First-principles data

When Ba3Zr2TiO9 (P-3m1, trigonal) is calculated with r2SCAN meta-GGA, the energy above the convex hull is 3 meV per atom, the atomisation energy per atom is 6.71 eV/atom and the crystal density is 6.17 g/cm3.